Simulation summary

methylated amorphous SiO2 with 2.8 Si-CH3/nm² and 1.4 OH/nm² (model of SiOCH), bis(ethylcyclopentadienyl)ruthenium adsorbed, 1.45 nm² cell, gas at 10 Pa by transition-state theory on r2SCAN+rVV10 (remark: not checked against measurements; one patch of a glass that a learned potential made; the slab may have a lower form) → log10 of the fractional coverage of physisorbed or chemisorbed intact molecules in equilibrium with the gas at 250 °C, not counting reactions -6.1